DFT results

| formula | symmetry | case | functional | result |
|---|---|---|---|---|
| CoLaBC | #129 | - | vdW-DF-cx | net spin moment 0.09 μB/atom |
| Ga6La | #125 | (101) surface, 11.8 Å film | HSE06 | work function 4.18 eV |
| SnInMg14 | #123 | Ag-for-Mg substitution (site 2 of 5), 1 in 28 | PET-OMat-S (machine-learned potential) | energy of substitution -0.35 eV |
| VTa2Si2 | #127 | - | r2SCAN | DOS within ~0.4 eV of EF 0.573 states/eV per atom |
| Y5AgIn4 | P4/mmm | Cd substituting for In (14-fold site), 1 in 16 | r2SCAN | DOS within ~0.4 eV of EF 0.637 states/eV per atom |
| ZnPdCoSc | #216 | - | HSE06 | DOS within ~0.4 eV of EF 0.314 states/eV per atom |
| HfIn2 | P4/mmm | Ge substituting for In, 1 in 16 | rMS-RPBEl | DOS within ~0.4 eV of EF 0.659 states/eV per atom |
| ScRhAu2 | I-4m2 | Pd substituting for Au (site 2 of 2), 1 in 16 | r2SCAN | unit-cell edge length a 4.083 Å; c lattice constant 8.001 Å; mean dopant–neighbour distance over the 12 closest atoms 2.845 Å; ΔV_atom/V_atom -0.378 % |
| La3AlO | Cmcm | (100) surface, 3.8 Å film | r2SCAN | DOS within ~0.2 eV of EF 1.420 states/eV per atom |
| Al2Sr3Ge4 | #12 | (110) surface, 7.9 Å film | r2SCAN | conduction band minimum below the vacuum level 2.89 eV |
| GaIn2AlPAs3 | #8 | - | HSE06 | computed band-gap energy 1.16 eV |
| CuAl2 | - | slab model of the (010) surface, about 8 Å thick ({110} on the underlying cubic axes), with Co for the outermost Cu | PBEsol | work function 4.29 eV |